First-principles data

- BaInAs (barium indium arsenide) [Pnma, no. 62], (001) surface plane, slab thickness = 9.5 Å: r²SCAN density of states N(E) averaged over approximately E_F ± 0.2 eV 0.204 states/eV per atom